First-principles data

Formula & Space group & Case & Method & Result & expt. \\
\hline
tetragonal KCuMnSe$_{2}$ (potassium copper manganese selenide) & I$\bar{4}$m2 & - & DFT (r2SCAN) & maximum on-site magnetic moment 4.09 μ_B; μ_0M_s 0.00 T; energy by which FM order is favored over the best competing order -129 meV per magnetic atom & - \\
CaRhIn & Pnma & - & DFT-PBE & atomic volume 22.3 Å^3/atom & - \\
trigonal Be$_{3}$P$_{2}$ (beryllium phosphide) & P$\bar{3}$m1 & - & DFT (r2SCAN) & ρ$_{calc}$ 2.42 g/cm³; cohesive energy of the solid 3.79 eV per atom; DOS at the Fermi level 0.081 per eV per atom & Be3P2 (cubic, Ia-3): density = 2.24 g/cm³ (298 K) \\
monoclinic CsAl$_{2}$Cl$_{7}$ (cesium aluminum chloride) & C2 & - & r2SCAN+rVV10 & E$_{form}$ -2.00 eV per atom & - \\
tetragonal CuS$_{2}$ (copper sulfide) & P4$_{2}$/mnm & - & DFT (r2SCAN) & E$_{form}$ -0.13 eV per atom & - \\
monoclinic AlPO$_{4}$ & P2$_{1}$ & - & hybrid DFT (HSE06) & theoretical E$_{g}$ (direct) 7.43 eV & - \\
trigonal Cs$_{2}$LiCoCl$_{6}$ (cesium lithium cobalt chloride) & P$\bar{3}$m1 & - & r2SCAN+rVV10 & atomic volume 25.4 Å^3/atom & - \\
trigonal BaMg$_{3}$Se$_{4}$ (barium magnesium selenide) & P$\bar{3}$m1 & - & DFT (r2SCAN) & weight loss as selenium in the first decomposition step 37.5 % & - \\
rhombohedral Nb$_{3}$C (niobium carbide) & R$\bar{3}$c & spin polarization neglected & DFT (r2SCAN) & ρ$_{calc}$ 7.86 g/cm³; cohesive energy of the solid 7.01 eV per atom; DOS at the Fermi level 0.99 per eV per atom & - \\
BaZnBr4 & I-42m & - & r2SCAN+rVV10 & magnetic moment per atom 0.00 μB/atom & - \\
BaPb(BO3)2 & R-3 & - & hybrid DFT (HSE06) & theoretical E$_{g}$ (direct) 4.17 eV & - \\
GdCoNi3B & Cmmm & - & DFT (r2SCAN) & atomic volume 12.3 Å^3/atom & - \\